Computed values

With one-shot HSE06 on r²SCAN+rVV10 orbitals and geometries, we obtain for a free-standing (001) slab of tetragonal (P42/nmc) HfO2 with 7 cation layers (Miller indices referred to a 3.6 × 3.6 × 5.2 Å cell, clean surface) (remark: this method missed its lab check; the k-mesh can miss a band edge) an ionisation energy (from the bulk band edge, mean of both faces) of 9.05 eV.
Calculations on a free-standing (001) film of 2 cation layers cut from monoclinic (P21/c) ZrO2 (with 2 × (O replaced by 2 F) on each face per 27 Å² cell) with HSE06 on r²SCAN+rVV10 geometries (remark: this method missed its lab check; the k-mesh can miss a band edge) yield an ionisation energy (from the bulk band edge, mean of both faces) of 10.57 eV.
With one-shot HSE06 on r²SCAN+rVV10 orbitals and geometries, we obtain for a Pbcn Hf0.5Zr0.5O2 (111) slab in vacuum (5 cation layers) (indices defined for lattice constants 4.9, 5.7, 5.2 Å, hafnium and zirconium occupying alternate planes, nothing adsorbed) (remark: this method missed its lab check; it may have no barrier to the lower form; only metastable; the k-mesh can miss a band edge) an ionisation energy (from the bulk band edge, face with the higher vacuum level) of 8.56 eV and an ionisation energy (from the bulk band edge, face with the lower vacuum level) of 8.40 eV.